Compound  Symmetry  Case  Theory  Remark  Highest stable charge [e]  Lowest stable charge [e]
HfZrO4  P21, #4  La_Zr center, ordered phase of the alloy  r2SCAN with HSE06 band edges  this method missed its lab check  1  -1